Simulation summary

r2SCAN predicts that neutral v_Ru in PtRu (space group P4/nmm) (36-atom cell) has a N(E) within ~0.4 eV of EF of 0.970 states/eV per atom.
r2SCAN predicts that Ba2GaInSn2Sr (space group P1) has a N(E) within ~0.4 eV of EF of 0.348 states/eV per atom and an enthalpy of mixing ΔH_mix from the Imm2 end members Ba3InGaSn2 and Sr3InGaSn2 of 10.33 meV atom⁻¹.
r2SCAN gives neutral Ca_Sr in Ca2Ga2Sr (space group P4/mbm) (30-atom cell) a N(E) within ~0.4 eV of EF of 0.738 states/eV per atom.
r²SCAN+SOC gives a neutral Cu interstitial in SrMgCu10 (space group Pmmm) (24-atom cell) a N(E) within ~0.4 eV of EF of 0.324 states/eV per atom.
HSEsol predicts that neutral v_W (next to 6 C) in CNTaW (space group P-6m2) (32-atom cell) has a N(E) within ~0.4 eV of EF of 0.165 states/eV per atom.
PBEsol gives Zn_Sn in ordered Sr0.5Ca0.5Ni2Sn (space group P-6m2) (25% Zn) a N(E) within ~0.4 eV of EF of 0.643 states/eV per atom.
optB88-vdW predicts that Au4Cu4Ge (space group I4/mmm) has a N(E) within ~0.4 eV of EF of 0.308 states/eV per atom.
PBEsol predicts that CeSbSc (space group I4/mmm) has a N(E) within ~0.4 eV of EF of 3.547 states/eV per atom, an electron spin polarization in an energy window around EF of 54.37 % and a maximum site-projected spin moment of 0.918 μ_B.
r²SCAN+SOC gives Hf2Ta2AlC3 (space group P63/mmc) a N(E) within ~0.4 eV of EF of 0.243 states/eV per atom.
BEEF-vdW gives Ir2Ru3Sc6 (space group Immm) a N(E) within ~0.4 eV of EF of 0.593 states/eV per atom and an enthalpy of mixing ΔH_mix from the Immm end members Sc6Ir5 and Sc6Ru5 of 3.429 meV atom⁻¹.
PBEsol gives Ag_Pd in Cu3Ni4Pd (space group P2/c) (1 in 4) a N(E) within ~0.4 eV of EF of 1.227 states/eV per atom, a net magnetic moment of the simulation cell (spin only) of 6.949 μ_B and a maximum site-projected spin moment of 0.475 μ_B.
HISS gives Ta_Ti in Ge2Ni3Ti (space group P6_3/mmc) (1 in 6) a N(E) within ~0.4 eV of EF of 0.435 states/eV per atom.
LDA predicts that Zn substituting for Ag in Cr2AgS4 (space group I41/amd) (1 in 4) has a N(E) within ~0.4 eV of EF of 0.390 states/eV per atom, an electron spin polarization in an energy window around EF of 84.22 %, a net magnetic moment of the simulation cell (spin only) of 21.07 μ_B and a maximum site-projected spin moment of 2.991 μ_B.
HSE06 predicts that vanadium on the tantalum site in Ni3Ta (space group P6_3/mmc) (1 in 6) has a N(E) within ~0.4 eV of EF of 0.321 states/eV per atom.
HSEsol gives Pb_Al (site 5 of 5) in Ag3Al5 (space group P4mm) (1 in 20) a N(E) within ~0.4 eV of EF of 0.282 states/eV per atom.
r2SCAN predicts that C_N in Mn2NPd (space group C2/m) (1 in 8) has a N(E) within ~0.4 eV of EF of 0.415 states/eV per atom, an electron spin polarization in an energy window around EF of 3.35 %, a net magnetic moment of the simulation cell (spin only) of 0.442 μ_B and a maximum site-projected spin moment of 3.607 μ_B.
r2SCAN gives Ge_Fe in L21 Co2FeGa (1 in 8) a N(E) within ~0.4 eV of EF of 0.467 states/eV per atom, an electron spin polarization in an energy window around EF of -16.11 %, a net magnetic moment of the simulation cell (spin only) of 37.35 μ_B and a maximum site-projected spin moment of 2.981 μ_B.
LDA gives Fe5Ir4 (space group I4/mmm) (remark: not the ground state) a N(E) within ~0.4 eV of EF of 1.490 states/eV per atom, an electron spin polarization in an energy window around EF of -2.14 % and a maximum site-projected spin moment of 2.064 μ_B.
PBEsol gives Zn_Pd (8-fold site) in BaPd5 (space group P6/mmm) (1 in 30) a N(E) within ~0.4 eV of EF of 0.839 states/eV per atom.
PBEsol predicts that B_Si (site 3 of 5) in Ge4Si5Sn3 (space group Pm) (1 in 10) has a N(E) within ~0.4 eV of EF of 0.144 states/eV per atom.
r2SCAN predicts that a neutral Ge vacancy (site 2 of 3) in Sr2Pt3AuGe4 (space group P-4m2) (30-atom cell) has a N(E) within ~0.4 eV of EF of 0.424 states/eV per atom.
HSE06 gives Ru4TaTi3 (space group Im-3m) a N(E) within ~0.4 eV of EF of 0.308 states/eV per atom.
r2SCAN gives neutral v_Zn (6-fold site) in Ba2In2Zn3 (space group C2/m) (28-atom cell) a N(E) within ~0.4 eV of EF of 0.690 states/eV per atom.
SCAN+rVV10 gives Hf_Ta in A15 AuTa3 (space group Pm-3n) (1 in 24) (remark: doubtful: the average over energy may be far from the value at the Fermi level itself, and can even change the other way) a N(E) within ~0.4 eV of EF of 1.037 states/eV per atom.
PBEsol gives neutral Al_Y in AlY (space group Pm-3m) (32-atom cell) a N(E) within ~0.4 eV of EF of 0.446 states/eV per atom.
r2SCAN predicts that Fe6P4Zr (space group P-6m2) has a N(E) within ~0.4 eV of EF of 0.576 states/eV per atom.
LDA gives PoTi (space group P6_3/mmc) a N(E) within ~0.4 eV of EF of 0.937 states/eV per atom.
rev-vdW-DF2 predicts that La2Sc (space group R32) has a N(E) within ~0.4 eV of EF of 1.544 states/eV per atom.
PBEsol gives a neutral La-on-Ir antisite (site 2 of 3) in LaIr2Ge (space group I41/amd) (32-atom cell) a N(E) within ~0.4 eV of EF of 0.425 states/eV per atom.
SOGGA11 gives Pt substituting for Pd (site 4 of 4) in Sc2Pd9Te (space group P4/mmm) (5.56% Pt) (remark: doubtful) a N(E) within ~0.4 eV of EF of 0.640 states/eV per atom.
HSE06 gives CoGe2PdSi2 (space group R3m) a N(E) within ~0.4 eV of EF of 0.181 states/eV per atom.
PBEsol predicts that AgSn4 (space group Ccce) has a N(E) within ~0.4 eV of EF of 0.447 states/eV per atom.